DD-PBE0 on HSE06 geometries run on AlN, point defect Ru_Al, charge -1, spin 1, about C3v symmetry, nucleus: Al with 4 N at 1.82 to 1.90 Å, 3.15 Å from the atom with the most spin, mean of 6 alike (remark: the ground state is unsure) finished: aluminum-27 nuclear quadrupole coupling eQV_zz/h = -5.55 MHz, integrated spin magnetization in the atom's Voronoi volume = 0.021 electrons
r2SCAN run on amorphous indium gallium zinc oxide with an atomic ratio of In:Ga:Zn = 2:1:3, O atom (bonded to 2 In and 2 Zn; 3.47 Å from the defect) at an O vacancy holding one H (charge +1; as H on metal; the missing O was bonded to 2 In, 1 Ga and 1 Zn; nearest metals Ga at 1.7 Å, In at 2.2 Å, In at 2.5 Å, Zn at 2.5 Å and Ga at 3.2 Å) (remark: not checked against measurements; a learned potential made the glass; without the cell's charged background, about 0.2 eV higher per unit of positive charge; with the core hole its sign may differ) finished: initial-state chemical shift of the O 1s binding energy from its mean in the defect-free film = -0.28 eV, initial-state O 1s core-level shift (CLS) from the same atom's binding energy in the pristine structure = 0.13 eV
a mean-field microkinetic model on optB88-vdW//rev-vdW-DF2 (worse than guessing on published processes) run on ABC-type thermal ALD of Ir on Ir(100) (A = Ir(CH₂CHCH₂)(CO)₃, B = O₃, C = H₂), doses: 10 Pa for 2 s then 100 Pa for 10 s then 100 Pa for 10 s, with 5 s purges (remark: this model missed its lab check; the precursor already loosens a ligand as it lands; the model has no sink for the precursor's carbon, so any that stays limits growth; unlimited, CVD-like growth from an endless supply of gas, with solid C favoured; the outcome rests on a by-product's vapour pressure, which is very unsure) finished: net Ir loading per cycle at T = 400 °C = 170 atoms/nm²
r2SCAN run on interstitial H at the coincident interface between θ-phase CuAl₂(001) with Al termination and WC-prototype TaN(0001) with N termination, solute coverage 1 atom per 1.08 nm², 3:15 coincidence cell, 15° rotation, TaN strained 0.1% and -3.7% (remark: not checked against measurements; an idealized interface, with no sites tried inside the TaN; the fracture surfaces are metastable; the conductor would break within itself first) finished: interstitial-solute segregation energy to the CuAl₂ fracture surface from bulk CuAl₂ (negative for favorable segregation) = -0.77 eV
transition-state theory on rev-vdW-DF2 with r²SCAN+rVV10's prefactor run on isolated In adatom on H-terminated Ge(100)-(2×1) (one H per dimer atom) (remark: the same calculation in r2SCAN+rVV10 missed its lab check on barriers) finished: Γ_hop per path in the easiest direction at 25 °C = 2e+08 s⁻¹, Γ_hop per path in the easiest direction at 100 °C = 1e+09 s⁻¹, Γ_hop per path in the easiest direction at 250 °C = 6.8e+09 s⁻¹, Γ_hop per path in the easiest direction at 400 °C = 1.9e+10 s⁻¹
HSE06 ΔSCF on r²SCAN geometries run on zinc blende SiGe, P_Ge-Sb_Si pair, an ordered alloy, charge 0, atom: Ge with 3 Si at 2.37 to 2.39 Å and 1 Sb at 2.62 Å, 2.6 Å from the defect (remark: such values missed their lab check; one k-point can split like atoms by about 0.3 eV) finished: Ge 2p core-level shift (CLS) referenced to the ideal bulk crystal = 0.00 eV
harmonic transition-state theory on r²SCAN+rVV10//rev-vdW-DF2 run on bond scission of adsorbed CH₃CHOH that gives CH₂CHOH* and H* on platinum (111) (remark: the same calculation in rev-vdW-DF2 missed its lab check on barriers) finished: log10 of the forward rate coefficient in s⁻¹ at 200 °C = 6.6, log10 of the forward rate coefficient in s⁻¹ at 300 °C = 7.7, log10 of the forward rate coefficient in s⁻¹ at 400 °C = 8.4, log10 of the reverse rate constant in s⁻¹ at 300 °C, per site at unit coverages = 4.4
ωB97X-D3(BJ) run on reactant complex for gas-phase abstraction from Ta(CH₃)₃Cl₂ by atomic bromine to give Ta(CH₂)(CH₃)₂Cl₂ and HBr, S = 1/2 finished: C-H bond length (bond that breaks during the reaction) = 1.10 Å, Mayer bond index of the C-H bond that the reaction cleaves = 0.93, d(Br–H) for the bond formed by the reaction = 2.94 Å, Mayer bond order of the Br–H bond formed in the reaction = 0.00
HSE06-D3(BJ)//r²SCAN+rVV10 run on a-Al₂O₃ with F at an areal density of 7.2 × 10¹⁴ cm⁻², etch step *AlF2 + *O + HF(g) + H2O(g) → *AlF2-F + *O-H + H2O(g), where F is shared with Al (HF splitting its H-F bond over AlF2 and O, with H2O as the proton's relay), Al site, starting bond distances to F/F/O/O = 1.65/1.72/1.79/1.82 Å, 1.11 nm² cell (remark: one patch of a glass that a learned potential made; one site of one small amorphous model; the surface is metastable, as it has a lower form) finished: calculated pre-reaction bandgap of the thin slab with surface states = 5.53 eV, slab HOMO energy vs. vacuum before the reaction step = -9.30 eV, slab LUMO energy vs. vacuum before the reaction step = -3.77 eV
harmonic transition-state theory on optB88-vdW//rev-vdW-DF2 run on decomposition of CH₂N* into CH₂* and N* over the Mo/Si-terminated (110) facet of MoSi₂ in its tetragonal phase (remark: the same calculation in rev-vdW-DF2 missed its lab check on barriers) finished: log10 of the forward rate coefficient in s⁻¹ at 200 °C = 0.3, log10 of the forward rate coefficient in s⁻¹ at 300 °C = 2.6, log10 of the forward rate coefficient in s⁻¹ at 400 °C = 4.2, log10 of the reverse rate constant in s⁻¹ at 300 °C, per site at unit coverages = -1.9
r²SCAN on HSE06 geometries run on m-HfO₂, point defect Irᵢ, charge 0, spin 1/2, about C1 symmetry, nucleus: O with 1 Ir at 2.07 Å and 3 Hf at 2.15 to 2.20 Å, 2.07 Å from the atom with the most spin (remark: this charge is never the stable one; in a test radical the isotropic part was over 25% off the all-electron value) finished: isotropic ¹⁷O hyperfine constant A_iso = -8.47 MHz, ¹⁷O dipolar hyperfine coupling T (A∥ = a_iso + 2T) = -1.18 MHz
HSE06-D3//r²SCAN+rVV10 run on HCOOH adsorption complex on hydroxylated rutile SnO₂(110) (4.7 terminal OH/nm², 4.7 bridging OH/nm²), non-dissociative adsorption, θ = 0.78 nm⁻² (remark: not checked against measurements; depends on the slab's thickness) finished: adsorption energy, defined as E(adsorbate/surface) − E(surface) − E(free adsorbate) = -0.80 eV